## YSc2Al3N6 in Cm
SCAN results
remark: doubtful: it includes the strain energy of another functional's geometry
enthalpy of mixing ΔH_mix from the C2/m end members YSc5N6 and YAl5N6: 104.0 meV/atom